Computed values

formula; symmetry; case; method; hydrolysis energy (forming H2Se) [eV per H₂O]
Ag2BGaSe4; I-4, #82; anion: Se; DFT-r2SCAN; -1.32